{"compound": "trigonal TaMo2", "space_group": "P-3m1", "system": "Re replacing Mo (next to 2 Mo and 6 Ta), on 1 of 24 sublattice sites", "method": "HSE03", "N(E) within ~0.4 eV of EF [states/eV per atom]": 0.458}
{"compound": "rhombohedral Sr2IrNi", "space_group": "R3m", "system": "Pd replacing Ir, on 1 of 7 sublattice sites", "method": "HSEsol", "N(E) within ~0.4 eV of EF [states/eV per atom]": 0.476}
{"compound": "hexagonal Ni2InBi", "space_group": "P-6m2", "system": "Ge replacing Bi (site 1 of 2), on 1 of 9 sublattice sites", "method": "HSE", "N(E) within ~0.4 eV of EF [states/eV per atom]": 0.402}
{"compound": "hexagonal HfZrAsP", "space_group": "P63mc", "system": "Na replacing Zr, on 1 of 8 sublattice sites", "method": "HSE", "N(E) within ~0.4 eV of EF [states/eV per atom]": 0.279}
{"compound": "rhombohedral Ti3AlC", "space_group": "R-3m", "method": "HSE", "N(E) within ~0.4 eV of EF [states/eV per atom]": 0.467}
{"compound": "orthorhombic Ti2WCuAl8", "space_group": "Amm2", "system": "Ge replacing Al (next to 6 Al, 2 Cu, 2 Ti and 2 W), on 1 of 24 sublattice sites", "method": "HISS", "N(E) within ~0.4 eV of EF [states/eV per atom]": 0.310}
{"compound": "tetragonal Au9CuIn2", "space_group": "P4/mmm", "system": "neutral interstitial Au, supercell of 24 atoms", "method": "HSE", "N(E) within ~0.4 eV of EF [states/eV per atom]": 0.254}
{"compound": "rhombohedral Hf2V3Pt", "space_group": "R-3m", "system": "neutral antisite Pt on the vanadium sublattice, supercell of 24 atoms", "method": "TM", "remark": "doubtful: the cell isn't fully relaxed", "N(E) within ~0.4 eV of EF [states/eV per atom]": 0.903}